DFT results

compound; symmetry; theory; result
Zr4C2Te; #166; r2SCAN; "plasma energy 2.53 eV; rms Fermi velocity ⟨v_F²⟩^(1/2) 3.58 ×10⁵ m/s; ρ0 × λ 30.2 ×10⁻¹⁶ Ω m²; lowest Drude plasma frequency 1.26 eV; ωp,max 2.97 eV; ρ × λ (best axis) 22.9 ×10⁻¹⁶ Ω m²"
Ca2Ga3Al4Ge; #115; r2SCAN; "plasma energy 5.09 eV; rms Fermi velocity ⟨v_F²⟩^(1/2) 9.58 ×10⁵ m/s; ρ0 × λ 20.4 ×10⁻¹⁶ Ω m²; lowest Drude plasma frequency 1.86 eV; ωp,max 6.09 eV; ρ × λ (best axis) 14.9 ×10⁻¹⁶ Ω m²"
Mn3Ni2RhAs3; #38; r2SCAN; "plasma energy 2.23 eV; rms Fermi velocity ⟨v_F²⟩^(1/2) 2.70 ×10⁵ m/s; ρ0 × λ 28.9 ×10⁻¹⁶ Ω m²; lowest Drude plasma frequency 2.19 eV; ωp,max 2.26 eV; ρ × λ (best axis) 28.2 ×10⁻¹⁶ Ω m²"
ZrGa; #63; r2SCAN; "plasma energy 4.09 eV; rms Fermi velocity ⟨v_F²⟩^(1/2) 4.82 ×10⁵ m/s; ρ0 × λ 14.6 ×10⁻¹⁶ Ω m²; lowest Drude plasma frequency 2.93 eV; ωp,max 5.45 eV; ρ × λ (best axis) 7.83 ×10⁻¹⁶ Ω m²"
La2Co2Cl; P-6m2; r2SCAN; "plasma energy 2.13 eV; rms Fermi velocity ⟨v_F²⟩^(1/2) 2.81 ×10⁵ m/s; ρ0 × λ 33.7 ×10⁻¹⁶ Ω m²; lowest Drude plasma frequency 1.11 eV; ωp,max 2.49 eV; ρ × λ (best axis) 26.0 ×10⁻¹⁶ Ω m²"
Mg5NiCu4; #123; r2SCAN; "plasma energy 7.18 eV; rms Fermi velocity ⟨v_F²⟩^(1/2) 9.25 ×10⁵ m/s; ρ0 × λ 9.52 ×10⁻¹⁶ Ω m²; lowest Drude plasma frequency 7.04 eV; ωp,max 7.25 eV; ρ × λ (best axis) 9.23 ×10⁻¹⁶ Ω m²"
CrGeTe4; #74; r2SCAN+rVV10; "plasma energy 2.73 eV; rms Fermi velocity ⟨v_F²⟩^(1/2) 3.79 ×10⁵ m/s; ρ0 × λ 27.9 ×10⁻¹⁶ Ω m²; lowest Drude plasma frequency 2.43 eV; ωp,max 3.23 eV; ρ × λ (best axis) 21.3 ×10⁻¹⁶ Ω m²"
ScHf4P5; R-3m; r2SCAN; "plasma energy 4.95 eV; rms Fermi velocity ⟨v_F²⟩^(1/2) 6.68 ×10⁵ m/s; ρ0 × λ 14.5 ×10⁻¹⁶ Ω m²; lowest Drude plasma frequency 4.07 eV; ωp,max 5.33 eV; ρ × λ (best axis) 12.6 ×10⁻¹⁶ Ω m²"
Hf2PdGa2; P4/mbm; r2SCAN; "plasma energy 2.75 eV; rms Fermi velocity ⟨v_F²⟩^(1/2) 3.84 ×10⁵ m/s; ρ0 × λ 26.4 ×10⁻¹⁶ Ω m²; lowest Drude plasma frequency 2.35 eV; ωp,max 3.42 eV; ρ × λ (best axis) 18.1 ×10⁻¹⁶ Ω m²"
ordered La2In0.75Ga0.25; #36; r2SCAN; "plasma energy 1.47 eV; rms Fermi velocity ⟨v_F²⟩^(1/2) 1.64 ×10⁵ m/s; ρ0 × λ 40.5 ×10⁻¹⁶ Ω m²; lowest Drude plasma frequency 1.40 eV; ωp,max 1.52 eV; ρ × λ (best axis) 37.3 ×10⁻¹⁶ Ω m²"
AgAuSb4; P2/m; r2SCAN+rVV10; "plasma energy 7.44 eV; rms Fermi velocity ⟨v_F²⟩^(1/2) 11.8 ×10⁵ m/s; ρ0 × λ 11.0 ×10⁻¹⁶ Ω m²; lowest Drude plasma frequency 7.11 eV; ωp,max 7.66 eV; ρ × λ (best axis) 10.3 ×10⁻¹⁶ Ω m²"
V6SnP; #200; r2SCAN; "plasma energy 3.14 eV; rms Fermi velocity ⟨v_F²⟩^(1/2) 2.54 ×10⁵ m/s; ρ0 × λ 14.8 ×10⁻¹⁶ Ω m²"